DFT results

PdP2O6 (Pmna), +3% uniaxial strain along [100] / DFT-HSE06 / theoretical energy band gap: 3.93 eV